DFT results

carbon dioxide in P6222, hexagonal was studied in DFT-PBE, where its energy relative to the P6422 structure equals 0.00 meV/atom. Within PBE+U, anatase TiO2 in I41/amd (remark: doubtful: it includes the strain energy of another functional's geometry) is found to have an energy relative to the P6422 structure of -69.87 meV/atom. Within non-SCC DFTB (tight binding), alpha-cristobalite SiO2 in P41212 is found to have an energy relative to the P6422 structure of -1.74 meV/atom. rutile stannic oxide in P42/mnm, tetragonal was studied in rigid-ion Morse (force field), where its energy relative to the P6422 structure equals -521.2 meV/atom. chromium disilicide in I4/mmm, tetragonal was studied in DFT-PBEsol (remark: doubtful: it includes the strain energy of another functional's geometry), where its energy relative to the P6422 structure equals -13.71 meV/atom.